compound; symmetry; system; method; remark; result; expt.
Ir1 Ni7 Pt4; #164; -; TM; -; formation energy from the elements -0.01 eV atom⁻¹; -
Pt1 Se3 Ta2 Te3; #8; -; r2SCAN+rVV10; -; formation energy from the elements -0.57 eV atom⁻¹; -
ordered Ba₀.₅Sr₀.₅HBr₂; #6; -; vdW-DF2; -; direction-averaged hole mass mh (harmonic mean) 2.838 m0; -
dibismuth triselenide (Bi₂Se₃); #167; -; PBEsol; -; calculated bandgap energy 0.63 eV; Bi2Se3 (phase not stated): band gap 0.3 eV (bulk, approximate)
C1 S1 Ti3; #63; -; r2SCAN+D3(BJ)-ATM; -; near-Fermi-level density of states (DOS, window half-width ≈ 0.4 eV) 0.431 states/eV per atom; -
Ti2V2Mn; I4/mmm; (110) surface, 4.3 Å film; PBEsol; -; work function φ 4.41 eV; -
Ca2 O4 V1; #55; (010) surface plane, 13.7 Å film; HSEsol; -; maximum local spin moment 0.850 μB; -
In4AlP4Sb; I-4m2; -; PET-OMat-S (machine-learned potential); -; V/N 26.9 Å³/atom; -
Mg2La3Au3Sn; Amm2; (010) surface, 19.6 Å film; PBEsol; -; work function φ 3.07 eV; -
C1 Cl1 O2 Pb1; #12; phosphorus on the carbon site (P_{C}), 1 in 8; HSE06; -; total magnetization of the cell 1 μB; -
Pt2 Se8 Sn1 Ti1; #2; antimony on the platinum site (Sb_{Pt}), 1 in 4; MS-B86bl; doubtful: it includes the strain energy of another functional's geometry; substitutional energy 0.67 eV; -
Mg1 Pd9 Zr2; #123; neutral magnesium-on-palladium antisite (Mg_{Pd}) (site 2 of 4), 24-atom cell; r2SCAN; -; "mean radial displacement of the defect's first coordination shell (positive outward) 0.035 angstrom; largest displacement magnitude among host-lattice atoms 0.149 angstrom"; -
Pd2 Sn1 Ti1; -; (110) thin film, about 9 Å thick, with Fe for the outermost Pd; r2SCAN; doubtful; net spin moment 0.41 μB/atom; -
Ag1 Al6; #166; -; PBEsol; without LO-TO splitting; highest Γ-point phonon frequency 326 cm-1; -
ordered Ga₀.₅Al₀.₅P₀.₇₅Sb₀.₂₅; #156; germanium on the aluminum site (Ge_{Al}) (next to 3 P and 1 Sb), 25% Ge; r2SCAN; doubtful; "total magnetization of the cell 0.281 μB; maximum local spin moment 0.098 μB"; -
Au1 Ga1 Se2; #33; (100) surface plane, 10.1 Å film; PET-OMAD-S+D3(BJ) (machine-learned potential); -; surface energy per unit area 0.48 J/m²; -
Nb2 Te3; #11; (010) surface plane, 7.2 Å film; r2SCAN; -; work function φ 4.97 eV; -
Hf5 Te4; #87; platinum on the hafnium site (Pt_{Hf}) (12-fold site), 6.67% Pt; PBEsol; -; near-Fermi-level density of states (DOS, window half-width ≈ 0.4 eV) 0.548 states/eV per atom; -
Ag1 Se3 Sr1 Y1; #11; -; r2SCAN; -; V/N 26.5 Å³/atom; -
ordered Cd₀.₈Zn₀.₂S; #82; nitrogen on the sulfur site (N_{S}) (next to 4 Cd), 6.67% N; r2SCAN; doubtful: the moment doesn't fit the electron count, so bands are partly filled on this k-mesh; "total magnetization of the cell 0.778 μB; maximum local spin moment 0.213 μB"; -
Zr3GaC; Cmcm; -; SevenNet-l3i5 (machine-learned potential); -; ΘD (elastic) 337.5 K; -
calcium ruthenium trioxide (CaRuO₃); #182; sodium on the calcium site (Na_{Ca}), 1 in 6; PBEsol; -; substitutional energy 3.23 eV; -
Ca2 Hf1 O4; #55; zirconium on the hafnium site (Zr_{Hf}), 1 in 4; r2SCAN+D3(BJ); -; substitutional energy 0.22 eV; -
Ba1 Pd2 Sb2 Zr1; #164; (112̄0) surface plane, 6.8 Å film; PET-OMAD-S (machine-learned potential); -; surface energy per unit area 0.92 J/m²; -
Ni3Ag3Sn2; R-3m; (11-20) surface, 8.7 Å film; r2SCAN; -; surface energy per unit area 1.05 J/m²; -
NbSi4C5; R3m; neutral Si-on-Nb antisite, 40-atom cell; BEEF-vdW; -; near-Fermi-level density of states (DOS, window half-width ≈ 0.4 eV) 0.162 states/eV per atom; -
ordered TiIrSi₀.₅Ge₀.₅; #187; -; PBEsol; -; calculated bandgap energy 0.00 eV; -
VCl2I; Amm2; -; r2SCAN+D3(BJ); -; "length of lattice vector a 6.083 angstrom; b 11.95 angstrom; lattice constant c 6.395 angstrom"; -
F3 Sn1; #225; -; HSEsol; -; calculated direct band gap 4.881 eV; -
As4 Cu12 P1 S15; #8; -; LDA; -; near-Fermi-level density of states (DOS, window half-width ≈ 0.4 eV) 0.274 states/eV per atom; -
Cs2AgCuBr6; I4/mmm; (100) surface, 11.1 Å film; HISS+SOC; -; ionization potential 7.09 eV; -
Cr2 O8 Rb1 Sc1; #12; neutral chromium self-interstitial (Crᵢ), 36-atom cell; r2SCAN+rVV10; -; "total magnetization of the cell 6 μB; maximum local spin moment 2.628 μB"; -